Computed values

Calculations on LaIn2BiTe4 [P2/m] (+3.6% biaxial strain in (001), no Poisson relaxation) with GGA-PBEsol yield an energy difference ΔE with respect to the unstrained lattice of 18.11 meV per atom and a mean in-plane normal stress in the tension-positive convention of 2.277 GPa.
With r²SCAN+SOC, we obtain for Ti3WPd2 [Cmmm] (at 3 gigapascals) a calculated band gap of 0.0 eV.
Calculations on TiIrP [F-43m] with DSH yield a calculated lowest direct band-gap energy E_dir of 1.662 eV.
Calculations on RbK2ReO4 [I-4] (+1.6% equibiaxial strain in (001)) with SevenNet-0 (machine-learned potential) yield a V/N of 21 Å³/atom.
With MS2, we obtain for Ti3Pt [Pm-3n] (-2% biaxial strain in the (111) plane) a calculated band gap of 0.0 eV. When unstrained Ti3Pt (A15, Pm-3n) is measured, the band gap is 0 eV (a metal, no gap).
With DFT-LDA, we obtain for Zn2GaPN4 [I-4] (+1% biaxial strain in the (001) plane) an energy difference ΔE with respect to the unstrained lattice of 1.729 meV per atom and a mean in-plane normal stress in the tension-positive convention of 2.615 GPa.
Calculations on BaRh2Mg3 [P6/mmm] with r²SCAN+SOC yield a formation energy from the elements of -0.3 eV/atom.
Calculations on CdMg3S2Te2 [Pm] (+0.75% equibiaxial strain in (001)) with GGA-PBEsol yield an energy difference ΔE with respect to the unstrained lattice of 0.747 meV per atom and a mean in-plane normal stress in the tension-positive convention of 0.566 GPa.
Calculations on MgBe2SeS2 [Cc] with r²SCAN+D4 yield a V/N of 18 Å³/atom.
Calculations on TaVAl [Imma] with MACE-MPA-0 (machine-learned potential) yield a V/N of 16 Å³/atom.
With GGA-PBEsol, we obtain for BaAl2 [Fd-3m] an electron-phonon coupling constant λ of 0.572 and an electronic mean free path ℓ at 300 K of 5.765 nm.
Calculations on MgCd4O5 [I4/m] (+1% equibiaxial strain in (100)) with r2SCAN meta-GGA yield a calculated lowest direct band-gap energy E_dir of 1.660 eV.
Calculations on CdAlSbTe [R3m] with DD-RSH-CAM yield a calculated lowest direct band-gap energy E_dir of 1.727 eV.
Calculations on chalcopyrite MgSiP2 (under uniaxial strain of -1.5% in the [001] direction) with GGA-PBEsol yield an energy difference ΔE with respect to the unstrained lattice of 0.430 meV per atom and a σ_uniaxial (tensile > 0) of -0.426 GPa.
Calculations on ZrVCu2Ge4 [P4mm] with HSE12 yield a N(E) within ~0.2 eV of EF of 0.120 states/eV per atom.
With GGA-PBEsol, we obtain for Ca2MgPAs [Cmc21] a lowest zone-centre optic mode frequency (negative when imaginary) of 95.27 cm^-1, an ε∞ (isotropic average) of 8.764 and an orientationally averaged refractive index in the long-wavelength limit of 2.961.